First-principles data

According to WC, RbAgMg$_{2}$Sb$_{2}$ in P4mm, #99 (remark: doubtful: it includes the strain energy of another functional's geometry) has a ΔE$_{mix}$ vs. P4/nmm RbMgSb and P4/nmm AgMgSb of 53.57 meV atom⁻¹.
At the HISS level, RbAg$_{3}$Mg$_{4}$Sb$_{4}$ in I4mm, #107 (remark: doubtful: it includes the strain energy of another functional's geometry) shows a ΔE$_{mix}$ vs. P4/nmm RbMgSb and P4/nmm AgMgSb of 64.92 meV atom⁻¹.
At the revTPSS level, Rb3AgMg4Sb4 in I4mm (remark: doubtful: it includes the strain energy of another functional's geometry) shows a ΔE$_{mix}$ vs. P4/nmm RbMgSb and P4/nmm AgMgSb of 37.29 meV atom⁻¹.